First-principles data

SnGeS2Se2 [#6], two-dimensional crystal, 1 layer by r2SCAN+D3(BJ) -> average nearest-neighbor distance ⟨d_NN⟩ 2.509 angstrom, geometric thickness (center to center of the outermost atoms) 2.991 angstrom, length of lattice vector a 3.622 angstrom, b lattice parameter 6.284 angstrom